A Ga atom (bonded to 5 O at 1.86 to 2.02 Å) in amorphous Ga2O3 (defect-free, quenched sample 6) was studied in LAK on r2SCAN geometries (remark: such values missed their lab check; a learned potential made the glass), where its ⁷¹Ga quadrupolar coupling constant C_Q equals -12.0 MHz.
Within hybrid DFT (HSE06), silicon-site boron adjacent to silicon-site titanium in beta-Si3N4 (charge 0, spin 1/2, about Cs symmetry, nucleus: Si with 4 N at 1.73 to 1.76 Å, 3.21 Å from the atom with the most spin, mean of 2 alike) (remark: the isotropic part lacks core polarization) is found to have a ²⁹Si Fermi contact term of 4.87 MHz and a ²⁹Si dipolar hyperfine coupling T (A∥ = a_iso + 2T) of -0.56 MHz.
N on S's site next to Se on S's site in 2H-MoS2 (P63/mmc) (2H polytype, at the measured lattice, charge 0, C1 symmetry, local vibrational mode: the highest of 4) was studied in hybrid DFT (HSE06), where its harmonic vibrational frequency equals 614 cm⁻¹.
Within PBEsol on r2SCAN geometries, molybdenum-site chromium in MoSi2 (I4/mmm, #139) (remark: not checked against measurements; may not be converged with the cell's size) is found to have a dissolution energy of Cr with elemental bulk Cr and Mo as reference states of 0.63 eV.
Substitutional cadmium in diamond-cubic Ge (at the measured lattice, charge 0, spin 1, about C3v symmetry, nucleus: Ge with 3 Ge at 2.41 to 2.44 Å and 1 Cd at 2.57 Å, with the most spin, mean of 3 alike) was studied in DD-PBE0 on HSE06 geometries (remark: probably depends on the cell's size; sensitive to the k-mesh), where its net unpaired spin inside the atomic Voronoi polyhedron equals 0.140 electrons.
MoO2Br2* → MoOBr2* + O* on Mo(321) precovered with 6.3 Br/nm² (in-plane cell area 1.11 nm²) was studied in rev-vdW-DF2 (remark: the layer rearranges into a higher form than its reference, and a lower one may exist), where its molybdenum-oxygen distance in the activated complex (bond being broken) equals 2.67 Å, its TS imaginary mode frequency with a frozen slab (absolute value) equals 68 cm⁻¹, its net Bader charge of the adsorbate at the transition state equals -2.03 e and its change in forward activation energy on including zero-point energy equals -0.01 eV.
the oxidative attack of the ClO⁻ ion in water on the Si–Si bond of SiH(OH)-Si at a (100)-type edge of the hydrogen-terminated Si10 cage model of silicon (3 additional explicit water molecules, 1 M etchant, stepwise oxidation, alternative to the lowest pathway found) was studied in r2SCAN-D4/SMD//B3LYP-D4 (remark: this method missed its lab check; only the oxidant's O transfer was searched, and its Cl transfer may be much faster), where its maximum Gibbs energy rise from the reactants or any minimum to a later transition state at 25 °C equals 37.4 kJ mol⁻¹.
Within hybrid DFT (HSE06), oxygen-site carbon adjacent to hafnium-site lanthanum in ZrHfO4 (Pc, #7) (ordered alloy, ground-state structure in each charge state) (remark: the pair may not be bound; its two charges lie on unlike sites or axes; not checked against measurements) is found to have an ε(−/3−) − Ev of 3.76 eV, a pressure coefficient of ε(-1/-3) − EV of 24 meV/GPa and a d[EC − ε(-1/-3)]/dP of -14 meV/GPa.
Within DFT (r2SCAN), silicon-site gallium adjacent to silicon-site magnesium in 4H-SiC (4H polytype, charge -1, Cs symmetry, local vibrational mode: the 2nd highest of 3, mostly of atoms other than the defect's Mg, in a phonon gap) (remark: the ground state's spin is unsure) is found to have a kinetic energy fraction of the mode localized on a C neighbor at 2.10 Å from the defect Mg of 0.60, a fraction of the mode's kinetic energy on a nearby Si atom of 0.07 and a mode kinetic energy fraction on the defect Mg of 0.03.
The reaction CuCl* → Cu vacancy + CuCl(g) at a top Cu atom (originally bonded to 3 Br) on CuBr surface with (110) orientation (surface area of 1.78 nm² per cell) was studied in RPBE//r2SCAN+rVV10 (remark: not checked against measurements; the whole slab distorted, so it may not be the real surface), where its etch product desorption energy equals 1.58 eV.
Within ωB97X-D3(BJ), the gas-phase ligand exchange RuCl4 + SiH(CH3)3 → RuHCl3 + SiCl(CH3)3 (remark: a ground state's spin is unsure) is found to have an entropy of the singlet transition state relative to the separated reactants at 298 K and 1 bar of -164.0 J/(mol K) and a ΔZPE‡ (singlet, relative to separated reactants) of 5.7 kJ mol⁻¹.
An O atom (bonded to 4 In; 2.66 Å from the defect) at interstitial H (charge -1; as a hydroxyl; nearest metals In at 2.5 Å, In at 2.7 Å, In at 2.7 Å, In at 2.7 Å and In at 2.8 Å) in a-InGaO (In:Ga = 2:1) was studied in LAK on r2SCAN geometries (remark: such values missed their lab check; a learned potential made the glass; metals trap two of the electrons, and in HSE06 such forms are almost never as stable as charge +1; includes a lasting rearrangement of the glass; the sign means little, as η is near 1), where its ¹⁷O quadrupole coupling constant (C_Q) equals -2.31 MHz.
Within r2SCAN + Kubo-Greenwood on PBEsol geometries, tantalum atoms randomly occupying titanium lattice sites in TiSi2 (Fddd, #70) (concentration 9% on the titanium sublattice, 2.9 per 100 sites overall, frozen ions, orientationally averaged) (remark: the extrapolation to zero broadening is over 20% unsure; may be somewhat high, as the method gives the perfect crystal a resistivity too) is found to have a ρ_res of 4.2 μΩ cm and a ratio of residual resistivity ρ0 to defect content of 1.5 μΩ cm per % of sites.
Oxygen-site carbon in monoclinic ZrO2 (P2_1/c, #14) (O site type: 3 × Zr at mean 2.09 Å, spin polarization 0 μB at q = +6 and 1 μB at q = +5) was studied in r2SCAN + one-dimensional multiphonon theory with HSE06 coupling (remark: it has rearranged away from the named sites; one charge is never the lowest (negative U); an unsure charge correction; from an extrapolated curve; other routes probably dominate; near or past the s-wave limit, so it only shows fast capture; such values missed their lab check badly, and real capture can be far faster), where its direct nonradiative multiphonon electron capture cross section at T = 300 K, initial charge state +6 equals 3.3e-13 cm².
(Pb, Ta) co-doped rutile TiO2 with 1 Pb and 2 Ta on Ti sites in 16 formula units (most favorable arrangement found, P1 symmetry, no external stress) was studied in r2SCAN+rVV10 (remark: not checked against measurements; the rutile cell can't hold a distortion that may lower it), where its maximum atomic displacement of O relative to its ideal position equals 0.46 Å.
Si (P6_3/mmc, #194) (hexagonal-diamond structure, in tension along [0001], other stresses relaxed) was studied in DFT (r2SCAN), where its bond length d of the most stretched Si–Si pair at a tensile strain of 12.5% equals 2.628 Å, its bond length d of the most stretched Si–Si pair at a tensile strain of 15% equals 2.693 Å, its bond length d of the most stretched Si–Si pair at a tensile strain of 17.5% equals 2.774 Å, its bond length d of the most stretched Si–Si pair at a tensile strain of 20% equals 2.857 Å and its bond length d of the most stretched Si–Si pair at a tensile strain of 22.5% equals 2.947 Å.